{"compound": "TiSi3O8", "space_group": "R-3m", "system": "-2.25% biaxial strain in the (11-20) plane", "method": "DFT (PBEsol)", "strain perpendicular to the (11-20) plane [%]": 2.478}
{"compound": "tetragonal NbO2 (niobium dioxide)", "space_group": "I4_1/a, tetragonal", "system": "-0.8% uniaxial strain along [001]", "method": "r2SCAN meta-GGA", "cell volume per atom [Å^3/atom]": 12}
{"compound": "tetragonal ZnSnO2", "space_group": "P4mm, tetragonal", "system": "at 2 GPa", "method": "PBE+D3", "cell volume per atom [Å^3/atom]": 16}
{"compound": "γ-Si3N4", "space_group": "Fd-3m", "method": "DFT (PBE)", "remark": "doubtful: it includes the strain energy of another functional's geometry", "total energy with respect to the P63/m structure [meV atom⁻¹]": 135.3}
{"compound": "Hf3Zr2N5", "space_group": "R-3m", "system": "-0.5% biaxial strain in the (0001) plane", "method": "vdW-DF-C09", "cell volume per atom [Å^3/atom]": 12}
{"compound": "Co2Ta2VO8", "space_group": "C2/c", "method": "PBE+U", "max. atomic spin moment ms [μB]": 2.700}
{"compound": "trigonal Ga3AlN3P", "space_group": "P3m1, trigonal", "method": "PET-OMAD-S (machine-learned potential)", "cell volume per atom [Å^3/atom]": 13}
{"compound": "monoclinic ordered HgS0.5Se0.5", "space_group": "Cm, monoclinic", "method": "vdW-DF-C09", "enthalpy of formation [eV per atom]": -0.3}
{"compound": "cubic ordered Sn0.25Si0.75C", "space_group": "P-43m, cubic", "system": "-0.5% biaxial strain in the (111) plane", "method": "DFT (PBE)", "cell volume per atom [Å^3/atom]": 12}
{"compound": "hexagonal GaAs (gallium arsenide)", "space_group": "P6_3mc, hexagonal", "system": "on the lattice of GaP", "method": "PBE+D4", "calculated energy band gap [eV]": 1.0, "observed": "unstrained GaAs (phase not stated): band gap 1.4 eV (n+ layer, rounded value)"}
{"compound": "karrooite (magnesium dititanate)", "system": "+1% biaxial strain in the (001) plane", "method": "rigid-ion Morse (force field)", "strain energy [meV atom⁻¹]": 2.442, "average in-plane stress (tensile positive) [GPa]": 3.309}
{"compound": "Ba2SrTi3O9", "space_group": "P4mm", "method": "AM05", "calculated energy band gap [eV]": 1.7}